## M-type lutetium tantalate [C2/c, #15], hydrogen substituting for oxygen (H_{O}) (3-fold site), 12.5% H
AK13 results
net spin magnetization integrated over the cell: 1 μB
largest local magnetic moment (spin contribution): 0.743 μB

## C6 Ta4 Ti1 W1 [P3m1, #156], niobium substituting for tantalum (Nb_{Ta}) (site 2 of 4), 1 in 16
r2SCAN meta-GGA results
remark: doubtful: the cells may differ in a second way, such as a distortion that only some of them made, so their differences needn't come from the stated change
a: 3.131 Å
c: 15.34 Å
lattice volume change on a per-atom basis: 0.189 %

## Ge1 Nb6 Pt1 [Pm-3, #200], neutral niobium antisite on the platinum site (Nb_{Pt}), 32-atom cell
DFT (PBEsol) results
DOS within ~0.4 eV of EF: 1.046 states/eV per atom

## Ta2Nb9 [C2/m], neutral Nb vacancy (site 4 of 5), 33-atom cell, Nb-rich
DFT (PBEsol) results
defect formation energy: 3.00 eV

## Ag2 Au1 Sr1 [R3m, #160], palladium substituting for silver (Pd_{Ag}) (10-fold site), 1 in 16
r2SCAN meta-GGA results
a: 4.701 Å
c: 15.36 Å
average distance from the dopant site to its 10 nearest neighbors: 2.993 Å
lattice volume change on a per-atom basis: -0.456 %

## In1 Mg1 Pt1 [I4mm, #107]
r2SCAN+SOC results
DOS within ~0.2 eV of EF: 0.285 states/eV per atom
average electron speed at the Fermi level: 8.682 10⁵ m/s

## Bi2 Cu1 In2 [C2/c, #15], cadmium substituting for indium (Cd_{In}), 1 in 12
DFT (PBEsol) results
DOS within ~0.4 eV of EF: 0.392 states/eV per atom

## indium monotelluride (InTe) [R-3m, #166], 2D slab, 1 layer
r2SCAN+D3(BJ) results
mh* (harmonic average over directions): 3.442 m0